| formula | case | functional | remark | result |
|---|---|---|---|---|
| amorphous ternary oxide containing gallium and zinc in a mole ratio of 5 to 1 | Ga atom (bonded to 4 O; 2.60 Å from the defect) at interstitial H (charge -1; as a hydroxyl; nearest metals Ga at 2.3 Å, Ga at 2.4 Å, Ga at 2.6 Å, Ga at 2.7 Å and Zn at 3.1 Å) | r2SCAN meta-GGA | such values missed their lab check; a learned potential made the glass; metals trap two of the electrons | quadrupole interaction constant C_Q of the ⁷¹Ga nucleus -20.8 MHz; quadrupolar asymmetry 0.09 |
| amorphous Ga₂O₃ | Ga atom (bonded to 5 O at 1.89 to 2.02 Å) (the lower in coupling of 2 such), defect-free, melt-quenched sample 5 | r2SCAN with semicore states | such values missed their lab check; a learned potential made the glass | quadrupole interaction constant C_Q of the ⁷¹Ga nucleus -8.6 MHz |
| amorphous In-Ga-Zn oxide (In:Ga:Zn = 1:2:1) | Ga atom (bonded to 4 O at 1.83 to 1.90 Å), defect-free, quenched sample 8 | LAK on r2SCAN geometries | such values missed their lab check; a learned potential made the glass; the sign means little, as η is near 1 | quadrupole interaction constant C_Q of the ⁷¹Ga nucleus -18.3 MHz |
| amorphous ternary oxide containing indium and gallium in a mole ratio of 1 to 1 | Ga atom (bonded to 5 O; 3.48 Å from the defect) at an O vacancy with one H 2.1 Å away (charge -1; as H on metal; the missing O was bonded to 1 In and 2 Ga; the metals nearest to the vacant site are Ga at 1.4 Å, In at 1.7 Å, Ga at 2.5 Å, Ga at 3.4 Å and Ga at 3.4 Å) | LAK on r2SCAN geometries | such values missed their lab check; a learned potential made the glass; the structure isn't a minimum in HSE06; metals trap two of the electrons, and in HSE06 such forms are almost never as stable as charge +1 | quadrupole interaction constant C_Q of the ⁷¹Ga nucleus 24.6 MHz |
| amorphous oxide with a metal composition of In:Ga:Zn = 2:3:1 | Ga atom (bonded to 4 O; 3.20 Å from the defect) at interstitial H (charge -1; as a hydroxyl; nearest metals Zn at 2.3 Å, Ga at 2.5 Å, In at 2.7 Å, In at 3.0 Å and Ga at 3.1 Å) | HSE06 on r2SCAN geometries | such values missed their lab check; a learned potential made the glass; it may ionize in a larger cell; metals trap two of the electrons, and in HSE06 such forms are almost never as stable as charge +1; includes a lasting rearrangement of the glass | quadrupole interaction constant C_Q of the ⁷¹Ga nucleus -9.3 MHz |
| amorphous ternary oxide containing indium and gallium in a mole ratio of 1 to 5 | Ga atom (bonded to 4 O; 3.02 Å from the defect) at an O vacancy (charge 0; the missing O was bonded to 1 In and 2 Ga; nearest metals In at 1.8 Å, Ga at 1.8 Å, Ga at 3.0 Å, Ga at 3.1 Å and Ga at 3.5 Å) | LAK on r2SCAN geometries | such values missed their lab check; a learned potential made the glass | quadrupole interaction constant C_Q of the ⁷¹Ga nucleus 25.2 MHz |
| amorphous oxide with a metal composition of In:Ga:Zn = 3:2:1 | Ga atom (neighbours O at 1.82, 1.84, 1.88 and 1.88 Å; nearest metal In at 3.26 Å; 2.66 Å from the defect) at interstitial H (charge +1; as a hydroxyl; nearest metals Ga at 2.3 Å, Zn at 2.5 Å, Ga at 2.7 Å, In at 2.7 Å and Ga at 3.0 Å) | HSE06 on r2SCAN geometries | such values missed their lab check; a learned potential made the glass | quadrupole interaction constant C_Q of the ⁷¹Ga nucleus 16.4 MHz; quadrupolar asymmetry 0.63 |
| amorphous ternary oxide containing indium and gallium in a mole ratio of 1 to 2 | Ga atom (bonded to 4 O; 3.75 Å from the defect) at interstitial H (charge +1; as a hydroxyl; nearest metals Ga at 2.4 Å, Ga at 2.5 Å, In at 2.6 Å, Ga at 2.9 Å and In at 3.3 Å) | LAK on r2SCAN geometries | such values missed their lab check; a learned potential made the glass; includes a lasting rearrangement of the glass | quadrupole interaction constant C_Q of the ⁷¹Ga nucleus -28.7 MHz |
| amorphous oxide with a metal composition of In:Ga:Zn = 3:1:2 | Ga atom (bonded to 4 O; 3.28 Å from the defect) at an O vacancy holding two H (charge 0; as two H on metals; the missing O was bonded to 1 In and 2 Zn; nearest metals Zn at 2.0 Å, In at 2.0 Å, Zn at 2.3 Å, In at 3.2 Å and Ga at 3.5 Å) | HSE06 on r2SCAN geometries | such values missed their lab check; a learned potential made the glass | quadrupole interaction constant C_Q of the ⁷¹Ga nucleus 20.4 MHz |
| amorphous oxide with a metal composition of In:Ga:Zn = 1:4:1 | Ga atom (bonded to 4 O; 3.43 Å from the defect) at interstitial H (charge -1; as a hydroxyl; nearest metals Ga at 2.3 Å, Zn at 2.6 Å, Ga at 2.6 Å, In at 2.8 Å and Zn at 2.9 Å) | r2SCAN meta-GGA | such values missed their lab check; a learned potential made the glass; metals trap two of the electrons, and in HSE06 such forms are almost never as stable as charge +1; includes a lasting rearrangement of the glass | quadrupole interaction constant C_Q of the ⁷¹Ga nucleus -13.0 MHz; quadrupolar asymmetry 0.80 |
| amorphous ternary oxide containing gallium and zinc in a mole ratio of 1 to 1 | Ga atom (bonded to 4 O; 3.91 Å from the defect) at interstitial H (charge -1; as H on metal; nearest metals Zn at 1.6 Å, Ga at 2.1 Å, Ga at 2.4 Å, Zn at 3.0 Å and Zn at 3.1 Å) | LAK on r2SCAN geometries | such values missed their lab check; a learned potential made the glass; usually not the lowest form at this charge; the sign means little, as η is near 1 | quadrupole interaction constant C_Q of the ⁷¹Ga nucleus 9.7 MHz |
| amorphous ternary oxide containing gallium and zinc in a mole ratio of 2 to 1 | Ga atom (bonded to 4 O; 2.54 Å from the defect) at interstitial H (charge -1; as a hydroxyl; nearest metals Ga at 2.5 Å, Ga at 2.7 Å, Ga at 3.1 Å, Ga at 3.3 Å and Ga at 3.3 Å) | r2SCAN meta-GGA | such values missed their lab check; a learned potential made the glass; metals trap two of the electrons; includes a lasting rearrangement of the glass | quadrupole interaction constant C_Q of the ⁷¹Ga nucleus 29.9 MHz; quadrupolar asymmetry 0.49 |
| amorphous oxide with a metal composition of In:Ga:Zn = 2:1:3 | Ga atom (bonded to 4 O at 1.82 to 1.90 Å), defect-free, melt-quenched sample 6 | LAK on r2SCAN geometries | such values missed their lab check; a learned potential made the glass | quadrupole interaction constant C_Q of the ⁷¹Ga nucleus 20.5 MHz |
| amorphous oxide with a metal composition of In:Ga:Zn = 1:3:2 | Ga atom (bonded to 4 O; 3.56 Å from the defect) at an O vacancy (charge +2; the missing O was bonded to 2 In, 1 Ga and 1 Zn; nearest metals Zn at 2.2 Å, In at 2.3 Å, In at 2.3 Å, Ga at 2.9 Å and Ga at 3.2 Å) | LAK on r2SCAN geometries | such values missed their lab check; a learned potential made the glass; the sign means little, as η is near 1 | quadrupole interaction constant C_Q of the ⁷¹Ga nucleus -17.6 MHz |
| amorphous ternary oxide containing gallium and zinc in a mole ratio of 1 to 2 | Ga atom (neighbours O at 1.82, 1.88 and 1.88 Å; H at 1.59 Å; nearest metal Zn at 2.82 Å; 1.59 Å from the defect) at interstitial H (charge -1; as H on metal; nearest metals Ga at 1.6 Å, Zn at 1.7 Å, Zn at 2.8 Å, Ga at 3.1 Å and Zn at 3.4 Å) | HSE06 on r2SCAN geometries | such values missed their lab check; a learned potential made the glass; usually not the lowest form at this charge; includes a lasting rearrangement of the glass | quadrupole interaction constant C_Q of the ⁷¹Ga nucleus 9.8 MHz; quadrupolar asymmetry 0.39 |
| a-InGaZnO₄ model prepared by cooling at 3 K/ps | Ga atom (bonded to 4 O; 3.22 Å from the defect) at an O vacancy with one H 2.3 Å away (charge -1; as H on metal; the missing O was bonded to 2 In and 1 Ga; the metals nearest to the vacant site are Ga at 1.4 Å, In at 1.8 Å, In at 2.2 Å, Ga at 3.3 Å and Zn at 3.5 Å) | HSE06 on r2SCAN geometries | such values missed their lab check; a learned potential made the glass; metals trap two of the electrons, and in HSE06 such forms are almost never as stable as charge +1; the sign means little, as η is near 1 | quadrupole interaction constant C_Q of the ⁷¹Ga nucleus -15.5 MHz |
| amorphous In-Ga oxide (In:Ga = 3:1) | Ga atom (neighbours O at 1.89, 1.89, 1.91 and 1.99 Å; H at 1.86 Å; nearest metal In at 3.10 Å; 1.86 Å from the defect) at an O vacancy holding two H (charge +2; as one H on metal and a hydroxyl; the missing O was bonded to 3 In and 1 Ga; nearest metals Ga at 2.0 Å, In at 2.1 Å, In at 2.2 Å, In at 2.4 Å and In at 3.6 Å) | r2SCAN meta-GGA | such values missed their lab check; a learned potential made the glass | quadrupole interaction constant C_Q of the ⁷¹Ga nucleus 18.6 MHz; quadrupolar asymmetry 0.41 |
| amorphous ternary oxide containing indium and gallium in a mole ratio of 2 to 1 | Ga atom (bonded to 4 O at 1.82 to 1.92 Å), defect-free, melt-quenched sample 7 | LAK on r2SCAN geometries | such values missed their lab check; a learned potential made the glass | quadrupole interaction constant C_Q of the ⁷¹Ga nucleus 22.6 MHz |
| amorphous oxide with a metal composition of In:Ga:Zn = 1:3:6 | Ga atom (bonded to 4 O at 1.81 to 1.89 Å), defect-free, melt-quenched sample 6 | r2SCAN with semicore states | such values missed their lab check; a learned potential made the glass | quadrupole interaction constant C_Q of the ⁷¹Ga nucleus 19.5 MHz |